Calculated properties

At the r2SCAN+rVV10 level, the reaction Zr-O + NH3 → Zr-NH2 + H-O of one molecule with one Zr-O bond in amorphous ZrSiO4 (at one 1.93 Å bond picked for a low transition state and for a low product, with the attacked Zr bonded to 7 O, and the leaving O to 2 Zr at an angle of 116° to the bond, before the molecule comes) (remark: a learned potential made the glass) shows a Bader charge on the attacked Zr atom of 2.60 e and a Bader effective charge of the departing O atom of -1.20 e.